r²SCAN+rVV10 with HSE06 band edges gives the trigonal TiSe$_{2}$ (0001)/orthorhombic AlGaN$_{2}$ (010) [wurtzite (10-10)] interface (remark: this method failed a lab check: a barrier's change between two metals on one substrate) an n-type Schottky barrier height of 2.95 eV and a p-type Schottky barrier height of 1.44 eV. r²SCAN+rVV10 with HSE06 band edges gives the hexagonal SrPd$_{5}$ (10$\bar{1}$0)/orthorhombic Al$_{2}$TiO$_{5}$ (011) interface (remark: this method failed a lab check: a barrier's change between two metals on one substrate) an n-type Schottky barrier height of 0.488 eV and a p-type Schottky barrier height of 4.23 eV.